Relaxed structures from a DFT study of Cu at the Σ5 (001) twist grain boundary in fcc Al

They can include metastable forms and reference structures, such as a clean host or a free molecule. Learned potentials proposed many of the starting structures, and made any amorphous part.

A slab (Al149Cu), relaxed in r2SCAN with the first 20 atoms held:
150
Lattice="6.3161 6.3161 0 -6.3161 6.3161 0 0 0 41.18" pbc="T T F"
Al 0.295 2.348 18.391
Al -2.271 3.536 18.391
Al -4.74 4.817 18.391
Al 1.576 4.817 18.391
Al -3.552 7.383 18.391
Al 2.764 7.383 18.391
Al 0.295 8.664 18.391
Al -2.271 9.852 18.391
Al -0.988 6.1 18.682
Al 5.328 6.1 18.682
Al 2.17 2.942 20.535
Al 2.17 9.258 20.535
Al -0.396 1.661 20.818
Al -1.58 4.224 20.818
Al -5.428 5.508 20.818
Al 0.888 5.508 20.818
Al -2.864 6.692 20.818
Al 3.452 6.692 20.818
Al -0.396 7.976 20.818
Al -1.58 10.54 20.818
Al 0.274 2.311 6.457
Al -2.251 3.572 6.457
Al -4.778 4.836 6.459
Al 1.538 4.835 6.46
Al -0.988 6.1 6.46
Al 5.328 6.1 6.46
Al -3.514 7.365 6.46
Al 2.802 7.364 6.459
Al 0.275 8.628 6.457
Al -2.25 9.889 6.457
Al -1.62 1.68 8.475
Al 2.17 2.942 8.475
Al -0.356 4.204 8.475
Al -2.883 5.469 8.475
Al 3.433 5.469 8.476
Al -5.409 6.731 8.476
Al 0.907 6.731 8.475
Al -1.62 7.996 8.475
Al 2.17 9.258 8.475
Al -0.356 10.52 8.475
Al 0.276 2.312 10.478
Al -2.251 3.572 10.478
Al -4.777 4.836 10.477
Al 1.539 4.836 10.477
Al -0.988 6.1 10.477
Al 5.328 6.1 10.477
Al -3.515 7.364 10.477
Al 2.801 7.364 10.477
Al 0.275 8.628 10.478
Al -2.252 9.888 10.478
Al -1.624 1.678 12.477
Al 2.17 2.942 12.478
Al -0.352 4.205 12.477
Al -2.882 5.464 12.474
Al 3.434 5.464 12.475
Al -5.41 6.736 12.475
Al 0.906 6.736 12.474
Al -1.624 7.995 12.477
Al 2.17 9.258 12.478
Al -0.352 10.522 12.477
Al 0.266 2.315 14.477
Al -2.242 3.568 14.476
Al -4.773 4.846 14.478
Al 1.544 4.846 14.478
Al -0.988 6.1 14.474
Al 5.328 6.1 14.474
Al -3.52 7.354 14.478
Al 2.797 7.354 14.478
Al 0.266 8.632 14.476
Al -2.242 9.885 14.477
Al 2.17 2.942 16.405
Al 2.17 9.258 16.405
Al -1.613 1.65 16.483
Al -0.363 4.234 16.483
Al -2.857 5.475 16.483
Al 3.459 5.475 16.483
Al -5.436 6.725 16.483
Al 0.881 6.725 16.483
Al -1.613 7.966 16.483
Al -0.363 10.55 16.483
Al -2.278 2.316 22.732
Al 0.302 3.569 22.731
Al -3.52 4.811 22.732
Al 2.797 4.81 22.731
Al -4.773 7.39 22.731
Al 1.543 7.389 22.732
Al -2.278 8.632 22.731
Al 0.302 9.884 22.732
Al -0.988 6.1 22.81
Al 5.328 6.1 22.81
Al -0.363 1.688 24.743
Al 2.17 2.942 24.744
Al -1.616 4.196 24.744
Al -5.399 5.473 24.744
Al 0.916 5.474 24.744
Al -2.892 6.726 24.744
Al 3.423 6.727 24.745
Al -0.361 8.005 24.744
Al 2.17 9.258 24.748
Al -1.613 10.513 24.743
Al -2.253 2.302 26.745
Al 0.274 3.577 26.739
Al -3.507 4.836 26.744
Al 2.805 4.838 26.739
Al -0.989 6.1 26.742
Al 5.328 6.1 26.741
Al -4.782 7.362 26.739
Al 1.53 7.364 26.744
Al -2.251 8.624 26.739
Al 0.276 9.898 26.745
Al -0.351 1.682 28.734
Al 2.17 2.942 28.717
Al -1.617 4.21 28.733
Al -5.411 5.472 28.732
Al 0.91 5.462 28.734
Al -2.887 6.738 28.734
Al 3.434 6.729 28.732
Al -0.36 7.99 28.734
Al 2.169 9.258 28.735
Al -1.626 10.518 28.733
Al -2.243 2.316 30.733
Al 0.296 3.567 30.745
Al -3.518 4.847 30.733
Al 2.796 4.815 30.747
Al -0.989 6.1 30.735
Al 5.327 6.1 30.739
Al -4.773 7.385 30.747
Al 1.541 7.354 30.733
Al -2.274 8.633 30.745
Al 0.266 9.884 30.733
Cu 2.167 2.943 32.606
Al -0.319 1.696 32.721
Al -1.631 4.215 32.729
Al 0.923 5.43 32.72
Al -5.417 5.462 32.73
Al 3.44 6.738 32.73
Al -2.9 6.77 32.72
Al -0.347 7.985 32.729
Al 2.169 9.258 32.735
Al -1.658 10.504 32.721
Al -2.234 2.306 34.737
Al 0.317 3.554 34.694
Al 2.779 4.786 34.69
Al -3.512 4.857 34.738
Al -0.989 6.1 34.733
Al 5.327 6.1 34.73
Al 1.535 7.343 34.738
Al -4.757 7.414 34.69
Al -2.295 8.646 34.694
Al 0.256 9.895 34.737

A slab (Al149Cu), relaxed in r2SCAN with the first 20 atoms held:
150
Lattice="6.3161 6.3161 0 -6.3161 6.3161 0 0 0 41.18" pbc="T T F"
Al 0.295 2.348 18.391
Al -2.271 3.536 18.391
Al -4.74 4.817 18.391
Al 1.576 4.817 18.391
Al -3.552 7.383 18.391
Al 2.764 7.383 18.391
Al 0.295 8.664 18.391
Al -2.271 9.852 18.391
Al -0.988 6.1 18.682
Al 5.328 6.1 18.682
Al 2.17 2.942 20.535
Al 2.17 9.258 20.535
Al -0.396 1.661 20.818
Al -1.58 4.224 20.818
Al -5.428 5.508 20.818
Al 0.888 5.508 20.818
Al -2.864 6.692 20.818
Al 3.452 6.692 20.818
Al -0.396 7.976 20.818
Al -1.58 10.54 20.818
Al 0.274 2.311 6.457
Al -2.251 3.572 6.456
Al -4.777 4.835 6.46
Al 1.539 4.836 6.46
Al -0.989 6.1 6.46
Al 5.327 6.1 6.46
Al -3.515 7.364 6.46
Al 2.802 7.364 6.459
Al 0.274 8.627 6.457
Al -2.251 9.889 6.457
Al -1.621 1.68 8.476
Al 2.17 2.942 8.475
Al -0.356 4.204 8.475
Al -2.883 5.468 8.476
Al 3.433 5.469 8.476
Al -5.409 6.731 8.476
Al 0.907 6.731 8.475
Al -1.62 7.996 8.475
Al 2.17 9.258 8.475
Al -0.356 10.52 8.475
Al 0.275 2.311 10.478
Al -2.252 3.572 10.479
Al -4.777 4.836 10.477
Al 1.539 4.835 10.477
Al -0.988 6.1 10.477
Al 5.328 6.1 10.477
Al -3.516 7.364 10.477
Al 2.801 7.364 10.477
Al 0.275 8.628 10.478
Al -2.252 9.888 10.478
Al -1.624 1.678 12.477
Al 2.17 2.942 12.477
Al -0.352 4.205 12.477
Al -2.882 5.464 12.475
Al 3.434 5.464 12.475
Al -5.41 6.736 12.475
Al 0.905 6.736 12.474
Al -1.624 7.995 12.477
Al 2.169 9.258 12.477
Al -0.352 10.521 12.477
Al 0.266 2.315 14.476
Al -2.243 3.569 14.476
Al -4.773 4.846 14.479
Al 1.543 4.846 14.478
Al -0.988 6.1 14.475
Al 5.328 6.099 14.475
Al -3.52 7.354 14.478
Al 2.797 7.353 14.478
Al 0.266 8.632 14.476
Al -2.242 9.884 14.477
Al 2.17 2.942 16.405
Al 2.169 9.258 16.406
Al -1.614 1.65 16.483
Al -0.362 4.234 16.482
Al -2.857 5.476 16.483
Al 3.459 5.475 16.483
Al -5.435 6.725 16.483
Al 0.88 6.724 16.482
Al -1.613 7.966 16.483
Al -0.363 10.55 16.483
Al -2.278 2.316 22.732
Al 0.303 3.569 22.732
Al -3.519 4.81 22.731
Al 2.798 4.811 22.732
Al -4.773 7.391 22.731
Al 1.543 7.389 22.732
Al -2.278 8.632 22.731
Al 0.302 9.884 22.731
Al -0.989 6.1 22.808
Al 5.328 6.101 22.809
Al -0.361 1.688 24.744
Al 2.171 2.943 24.745
Al -1.616 4.196 24.745
Al -5.4 5.473 24.746
Al 0.916 5.474 24.746
Al -2.893 6.727 24.743
Al 3.425 6.727 24.746
Al -0.362 8.003 24.743
Al 2.17 9.258 24.747
Al -1.614 10.512 24.743
Al -2.252 2.306 26.745
Al 0.276 3.58 26.744
Al -3.51 4.836 26.743
Al 2.809 4.836 26.743
Al -0.989 6.101 26.738
Al 5.329 6.1 26.739
Al -4.783 7.366 26.742
Al 1.533 7.363 26.743
Al -2.253 8.622 26.743
Al 0.277 9.893 26.743
Al -0.358 1.681 28.736
Al 2.166 2.942 28.73
Al -1.622 4.206 28.736
Al -5.409 5.471 28.732
Al 0.908 5.47 28.732
Al -2.884 6.726 28.728
Al 3.437 6.73 28.736
Al -0.354 7.995 28.728
Al 2.171 9.255 28.739
Al -1.617 10.526 28.728
Al 0.267 3.578 30.739
Al -3.519 4.829 30.739
Al 2.798 4.84 30.733
Al -0.983 6.098 30.732
Al 5.334 6.109 30.739
Al -4.778 7.359 30.733
Al 1.547 7.357 30.739
Al -2.251 8.627 30.718
Al 0.277 9.893 30.734
Al -2.251 2.311 30.755
Al 2.156 2.95 32.711
Al -2.89 6.718 32.71
Al -0.34 7.986 32.712
Al -1.611 10.535 32.709
Al -0.339 1.687 32.767
Al -1.627 4.222 32.767
Al -5.409 5.468 32.774
Al 0.908 5.468 32.776
Al 3.442 6.714 32.767
Al 2.154 9.249 32.767
Cu -2.249 8.625 34.264
Al -2.249 2.307 34.764
Al 0.267 3.612 34.78
Al 2.876 4.715 34.757
Al -3.548 4.832 34.772
Al 5.364 6.105 34.777
Al -1.059 6.221 34.76
Al 1.547 7.329 34.778
Al -4.659 7.436 34.752
Al 0.153 9.819 34.755

A slab (Al150Cu), relaxed in r2SCAN with the first 20 atoms held:
151
Lattice="6.3161 6.3161 0 -6.3161 6.3161 0 0 0 41.18" pbc="T T F"
Al 0.295 2.348 18.391
Al -2.271 3.536 18.391
Al -4.74 4.817 18.391
Al 1.576 4.817 18.391
Al -3.552 7.383 18.391
Al 2.764 7.383 18.391
Al 0.295 8.664 18.391
Al -2.271 9.852 18.391
Al -0.988 6.1 18.682
Al 5.328 6.1 18.682
Al 2.17 2.942 20.535
Al 2.17 9.258 20.535
Al -0.396 1.661 20.818
Al -1.58 4.224 20.818
Al -5.428 5.508 20.818
Al 0.888 5.508 20.818
Al -2.864 6.692 20.818
Al 3.452 6.692 20.818
Al -0.396 7.976 20.818
Al -1.58 10.54 20.818
Al 0.274 2.312 6.46
Al -2.251 3.573 6.461
Al -4.777 4.835 6.465
Al 1.538 4.835 6.463
Al -0.988 6.1 6.464
Al 5.328 6.101 6.465
Al -3.514 7.365 6.464
Al 2.801 7.364 6.463
Al 0.275 8.627 6.46
Al -2.251 9.89 6.461
Al -1.621 1.68 8.478
Al 2.17 2.942 8.478
Al -0.356 4.204 8.479
Al -2.883 5.469 8.479
Al 3.433 5.469 8.479
Al -5.409 6.732 8.479
Al 0.907 6.731 8.479
Al -1.62 7.996 8.479
Al 2.17 9.258 8.479
Al -0.356 10.52 8.478
Al 0.275 2.312 10.481
Al -2.251 3.573 10.481
Al -4.777 4.836 10.479
Al 1.539 4.836 10.48
Al -0.988 6.1 10.479
Al 5.328 6.1 10.479
Al -3.515 7.365 10.48
Al 2.801 7.364 10.48
Al 0.275 8.628 10.481
Al -2.252 9.889 10.481
Al -1.624 1.678 12.479
Al 2.17 2.942 12.48
Al -0.353 4.205 12.479
Al -2.882 5.465 12.477
Al 3.434 5.464 12.477
Al -5.41 6.736 12.477
Al 0.906 6.736 12.477
Al -1.624 7.995 12.479
Al 2.17 9.259 12.48
Al -0.353 10.522 12.479
Al 0.266 2.316 14.478
Al -2.243 3.568 14.478
Al -4.773 4.846 14.48
Al 1.543 4.846 14.48
Al -0.988 6.1 14.475
Al 5.328 6.1 14.476
Al -3.52 7.354 14.48
Al 2.797 7.354 14.48
Al 0.266 8.632 14.478
Al -2.242 9.884 14.478
Al 2.17 2.942 16.407
Al 2.169 9.258 16.407
Al -1.614 1.65 16.484
Al -0.363 4.234 16.483
Al -2.857 5.475 16.483
Al 3.459 5.475 16.483
Al -5.435 6.725 16.483
Al 0.88 6.726 16.483
Al -1.613 7.967 16.484
Al -0.363 10.55 16.484
Al -2.278 2.315 22.733
Al 0.301 3.569 22.734
Al -3.519 4.81 22.734
Al 2.797 4.81 22.734
Al -4.774 7.388 22.733
Al 1.543 7.389 22.734
Al -2.278 8.63 22.733
Al 0.302 9.885 22.733
Al -0.988 6.099 22.811
Al 5.328 6.099 22.811
Al -0.36 1.687 24.743
Al 2.17 2.941 24.747
Al -1.615 4.194 24.744
Al -5.4 5.472 24.746
Al 0.916 5.472 24.747
Al -2.892 6.725 24.745
Al 3.424 6.726 24.745
Al -0.363 8.002 24.744
Al 2.169 9.256 24.746
Al -1.615 10.512 24.744
Al -2.253 2.304 26.748
Al -3.509 4.833 26.748
Al -0.988 6.097 26.746
Al 5.327 6.099 26.744
Al -4.781 7.364 26.748
Al 0.274 9.891 26.749
Al 0.276 3.578 26.751
Al 2.805 4.834 26.75
Al 1.532 7.361 26.75
Al -2.252 8.619 26.75
Al -0.358 1.681 28.732
Al 2.169 2.942 28.74
Al -1.616 4.204 28.738
Al -5.409 5.467 28.728
Al 0.907 5.468 28.746
Al -2.879 6.728 28.733
Al 3.429 6.726 28.738
Al -0.358 7.989 28.738
Al 2.17 9.251 28.734
Al -1.623 10.518 28.733
Al -2.252 2.308 30.739
Al -3.509 4.839 30.73
Al 5.322 6.093 30.73
Al -4.782 7.364 30.729
Al -2.252 8.624 30.737
Al 0.28 9.881 30.729
Al 0.272 3.584 30.761
Al 2.789 4.831 30.761
Al -0.976 6.1 30.76
Al 1.541 7.345 30.761
Al -0.356 1.661 32.714
Al -5.409 5.464 32.722
Al -2.897 6.727 32.713
Al 2.169 9.266 32.713
Al -1.607 10.518 32.713
Al 2.169 2.935 32.754
Al -1.623 4.201 32.755
Al 3.434 6.728 32.755
Al -0.355 7.994 32.755
Al 0.906 5.464 32.876
Al -2.252 2.302 34.738
Al -3.572 4.774 34.749
Al -2.251 8.621 34.739
Al 0.248 3.376 34.815
Al 2.993 4.81 34.81
Al -1.182 6.119 34.814
Al 5.385 6.153 34.753
Al -4.721 7.302 34.75
Al 1.562 7.552 34.815
Al 0.217 9.944 34.753
Cu 0.906 5.463 35.721

A slab (Al150), relaxed in r2SCAN with the first 20 atoms held:
150
Lattice="6.3161 6.3161 0 -6.3161 6.3161 0 0 0 41.18" pbc="T T F"
Al 0.295 2.348 18.391
Al -2.271 3.536 18.391
Al -4.74 4.817 18.391
Al 1.576 4.817 18.391
Al -3.552 7.383 18.391
Al 2.764 7.383 18.391
Al 0.295 8.664 18.391
Al -2.271 9.852 18.391
Al -0.988 6.1 18.682
Al 5.328 6.1 18.682
Al 2.17 2.942 20.535
Al 2.17 9.258 20.535
Al -0.396 1.661 20.818
Al -1.58 4.224 20.818
Al -5.428 5.508 20.818
Al 0.888 5.508 20.818
Al -2.864 6.692 20.818
Al 3.452 6.692 20.818
Al -0.396 7.976 20.818
Al -1.58 10.54 20.818
Al 0.274 2.311 6.459
Al -2.251 3.573 6.459
Al -4.778 4.836 6.462
Al 1.538 4.836 6.462
Al -0.988 6.1 6.463
Al 5.328 6.1 6.463
Al -3.515 7.365 6.462
Al 2.801 7.365 6.462
Al 0.274 8.627 6.459
Al -2.251 9.889 6.459
Al -1.621 1.68 8.477
Al 2.17 2.942 8.477
Al -0.356 4.204 8.477
Al -2.883 5.469 8.477
Al 3.433 5.469 8.477
Al -5.409 6.731 8.477
Al 0.907 6.731 8.477
Al -1.621 7.996 8.477
Al 2.17 9.258 8.477
Al -0.356 10.52 8.477
Al 0.275 2.312 10.48
Al -2.252 3.572 10.48
Al -4.777 4.836 10.479
Al 1.539 4.836 10.479
Al -0.988 6.1 10.478
Al 5.328 6.1 10.478
Al -3.515 7.364 10.479
Al 2.801 7.364 10.479
Al 0.275 8.628 10.48
Al -2.252 9.889 10.48
Al -1.624 1.679 12.478
Al 2.17 2.942 12.479
Al -0.352 4.205 12.478
Al -2.882 5.464 12.476
Al 3.434 5.464 12.476
Al -5.411 6.736 12.476
Al 0.906 6.736 12.476
Al -1.624 7.995 12.478
Al 2.17 9.258 12.479
Al -0.352 10.522 12.478
Al 0.266 2.316 14.477
Al -2.242 3.568 14.477
Al -4.773 4.846 14.479
Al 1.543 4.846 14.479
Al -0.988 6.1 14.475
Al 5.328 6.1 14.475
Al -3.52 7.354 14.479
Al 2.796 7.354 14.479
Al 0.266 8.632 14.477
Al -2.242 9.884 14.477
Al 2.17 2.942 16.406
Al 2.17 9.258 16.406
Al -1.614 1.65 16.483
Al -0.363 4.234 16.484
Al -2.857 5.475 16.483
Al 3.459 5.475 16.483
Al -5.436 6.725 16.483
Al 0.881 6.725 16.483
Al -1.614 7.966 16.483
Al -0.363 10.55 16.483
Al -2.278 2.315 22.734
Al 0.302 3.569 22.734
Al -3.519 4.81 22.734
Al 2.797 4.81 22.734
Al -4.773 7.39 22.734
Al 1.543 7.39 22.734
Al -2.278 8.631 22.734
Al 0.302 9.885 22.734
Al -0.988 6.1 22.811
Al 5.328 6.1 22.81
Al -0.362 1.688 24.744
Al 2.17 2.942 24.747
Al -1.615 4.196 24.744
Al -5.4 5.474 24.745
Al 0.916 5.473 24.745
Al -2.892 6.727 24.745
Al 3.424 6.727 24.745
Al -0.362 8.004 24.744
Al 2.17 9.258 24.747
Al -1.615 10.512 24.744
Al -2.252 2.306 26.749
Al 0.276 3.578 26.749
Al -3.51 4.836 26.748
Al 2.806 4.836 26.748
Al -0.988 6.1 26.744
Al 5.328 6.1 26.744
Al -4.783 7.364 26.748
Al 1.533 7.364 26.748
Al -2.252 8.622 26.749
Al 0.276 9.895 26.749
Al -0.358 1.678 28.735
Al 2.17 2.942 28.737
Al -1.618 4.206 28.735
Al -5.409 5.471 28.735
Al 0.907 5.471 28.735
Al -2.884 6.73 28.735
Al 3.432 6.73 28.735
Al -0.358 7.994 28.735
Al 2.17 9.258 28.737
Al -1.618 10.522 28.735
Al -2.252 2.311 30.743
Al 0.276 3.573 30.743
Al -3.514 4.838 30.743
Al 2.802 4.838 30.743
Al -0.988 6.1 30.743
Al 5.328 6.1 30.743
Al -4.778 7.362 30.743
Al 1.538 7.362 30.743
Al -2.252 8.627 30.743
Al 0.276 9.89 30.743
Al -0.356 1.678 32.748
Al 2.17 2.942 32.745
Al -1.62 4.205 32.748
Al -5.409 5.469 32.748
Al 0.907 5.468 32.748
Al -2.883 6.733 32.748
Al 3.432 6.732 32.748
Al -0.357 7.995 32.748
Al 2.17 9.258 32.748
Al -1.62 10.522 32.748
Al -2.25 2.307 34.765
Al 0.275 3.575 34.764
Al -3.514 4.837 34.764
Al 2.8 4.835 34.764
Al -0.988 6.1 34.768
Al 5.328 6.1 34.768
Al -4.777 7.365 34.763
Al 1.537 7.364 34.764
Al -2.251 8.625 34.764
Al 0.274 9.894 34.765
